Q: What does PBEsol give for YNi2SiP (I4mm)?
A: The volume is 14 Å³ per atom.

Task: estimate the PBEsol result for the (101) surface of Cr-Rh-Zn compound Cr2Rh3Zn (P4/mmm, #123) (5.7 Å film).
Answer: mean distance to the nearest neighbour 2.494 Å, distance between the film's outermost nuclei 4.588 Å and shortest distance between two atoms 2.424 Å

Q: What does PBEsol give for the (101) surface of Ti6CSb2 (Fm-3m, #225) (19.1 Å film)?
A: The mean distance to the nearest neighbour is 2.271 Å, the distance between the film's outermost nuclei is 17.12 Å and the shortest distance between two atoms is 2.029 Å.

Task: estimate the PBEsol result for Gd substituting for Ti in B2 TiRu (Pm-3m) (1 in 16).
Answer: substitution energy 2.1 eV

Q: What does PBEsol give for AgAlSiTe4 (I-4, #82)?
A: The mean electron mass is 0.41 electron masses.

Q: What does GAM give for an ultrathin sheet of magnesium bismuth telluride MgBi2Te4 (R-3m, #166) (1 layer)?
A: The mean electron mass is 0.11 electron masses.

Task: estimate the PBEsol result for Ga5PSb4 (Imm2, #44).
Answer: elastic Debye temperature 276.9 K

Task: estimate the HSE06 result for the La-Pd-In compound La2PdIn2 (C2/m, #12).
Answer: density of states within about 0.2 eV of the Fermi level 0.591 states/eV per atom

Task: estimate the PBEsol result for La26As13Te11Br2 (P1, #1) (close pair).
Answer: density of states within about 0.4 eV of the Fermi level 0.509 states/eV per atom and interaction energy of the pair (negative for attraction) 0.041 eV

Task: estimate the HSE06 result for a neutral vacant Pt site in Sc-Pt-In compound Sc2Pt2In (P4/mbm, #127) (30-atom cell, from the pure elements) (remark: doubtful: it includes the strain energy of another functional's geometry).
Answer: defect formation energy 2.2 eV

Q: What does SOGGA give for the (11-20) surface of Zr-Pd-Ni-Al compound Zr2Pd3NiAl2 (P3m1, #156) (8.4 Å film) (remark: doubtful: it includes the strain energy of another functional's geometry)?
A: The surface energy is 2.0 J/m².

Task: estimate the PBEsol result for the cesium rubidium gold oxide CsRbAu2O2 (Immm, #71) (remark: doubtful).
Answer: hole mass (harmonic mean over directions) 4.748 m_e

Task: estimate the HSE06 result for Co substituting for Li in LiScHf2O6 (R3) (1 in 4).
Answer: calculated gap between filled and empty levels 2.611 eV, net spin moment of the cell 2 μB and largest spin moment on one atom 1.975 μB

Task: estimate the HSE06 result for the hafnium titanium oxide Hf3TiO8 (P-43m, #215).
Answer: lattice constant a 5.020 Å

Q: What does HSE06 give for the (100) surface of W-Mo compound W2Mo13 (P-1, #2) (10.2 Å film)?
A: The work function is 3.9 eV.

Q: What does r2SCAN give for the (110) surface of Sc-Ru-Bi compound ScRu2Bi (Fm-3m, #225) (6.8 Å film)?
A: The surface energy is 1.6 J/m².

Q: What does PBEsol give for the strontium calcium cadmium phosphide SrCaCd2P3 (Cm, #8)?
A: The energy of formation is -0.7 eV per atom.

Q: What does BEEF-vdW give for the (100) surface of Nb8Ni (I4/mmm) (14.3 Å film) (remark: doubtful: it includes the strain energy of another functional's geometry)?
A: The surface energy is 2.7 J/m².

Task: estimate the HSE06 result for the magnesium beryllium lead phosphide MgBePb2P4 (I-4, #82).
Answer: volume 23 Å³ per atom

Q: What does r2SCAN give for the (10-10) surface of Mg3Y3IrPt2 (P-62m) (18.9 Å film)?
A: The work function is 3.1 eV.

Q: What does r2SCAN give for the Pt-Ni-Cu-Al compound Pt2NiCu2Al7 (Cm, #8)?
A: The energy of formation is -0.5 eV per atom.

Task: estimate the r2SCAN result for the (11-20) surface of strontium indium phosphide SrIn2P2 (R-3m, #166) (8.2 Å film).
Answer: electron affinity 2.9 eV

Q: What does HSE12s give for the (10-10) surface of Au-Cu-Sn compound AuCu2Sn3 (P-3m1, #164) (3.6 Å film) (remark: doubtful: it includes the strain energy of another functional's geometry)?
A: The surface energy is 0.6 J/m².

Task: estimate the MACE-MPA-0 (machine-learned potential) result for Co substituting for Mo in MoB (C2/c) (1 in 14).
Answer: substitution energy 0.9 eV

Task: estimate the r2SCAN result for the (100) surface of Ti-Ta compound TiTa (Cmmm, #65) (9.3 Å film) (remark: doubtful: the cells may differ in a second way, such as a distortion that only some of them made, so their differences needn't come from the stated change).
Answer: density of states within about 0.2 eV of the Fermi level 1.537 states/eV per atom

Task: estimate the MACE-MPA-0+D3(BJ) (machine-learned potential) result for a neutral Te vacancy in Hf4S2Se5Te (Pm) (48-atom cell, from the pure elements).
Answer: defect formation energy 2.1 eV

Task: estimate the rev-vdW-DF2 result for the lithium thallium mercury telluride LiTlHgTe2 (C2/m, #12).
Answer: mean electron mass 0.18 electron masses

Task: estimate the PBEsol result for a neutral Ca-on-Au antisite in CaAu2Ge2 (I4/mmm) (25-atom cell).
Answer: density of states within about 0.4 eV of the Fermi level 0.302 states/eV per atom

Task: estimate the HSE06 result for a Cd-for-Mn substitution in Mn-Al compound MnAl6 (Cmcm, #63) (1 in 6).
Answer: substitution energy 1.7 eV

Q: What does PBEsol give for Zr2Ti2Fe2As3 (Amm2)?
A: The energy of formation is -0.9 eV per atom.

Q: What does r2SCAN give for CuAl2-type In2Cu?
A: The volume is 20 Å³ per atom.

Q: What does optB88-vdW give for a neutral vacant In site (next to 6 In, 1 Ni and 7 Rh) in Rh-Ni-In compound Rh5NiIn6 (P2/m, #10) (24-atom cell)?
A: The density of states within about 0.4 eV of the Fermi level is 0.416 states/eV per atom.